First-principles data

diffusion of the Si self-interstitial along the coincidence interface of Si-terminated CoSi2(111) with two sheets of graphene, matched at 3:7 surface cells, rotated by 10.9°, graphene strained by 0.1% and 0.1%
functional: rev-vdW-DF2
remark: the same calculation in r2SCAN missed its lab check; an idealized interface; the defect's lowest form includes an antisite, and might come apart
energy change on moving the defect from bulk CoSi2 to the boundary (negative if energetically favourable): -1.67 eV

diffusion of the Si self-interstitial along the coincidence interface of Si-terminated CoSi2(111) with N-terminated WC-type TaN(0001), matched at 7:12 surface cells, rotated by 10.9°, TaN strained by -2.2% and -2.2%
functional: RPBE
remark: the same calculation in r2SCAN missed its lab check; an idealized interface; the defect's lowest form includes an antisite, and might come apart; a lower structure may exist; the clean interface may be only metastable
energy change on moving the defect from bulk CoSi2 to the boundary (negative if energetically favourable): -2.14 eV